Simulation summary

In2AlN3 (P-3m1), -0.8% biaxial strain in the (0001) plane | SCAN | atomic volume: 11.0 Å3/atom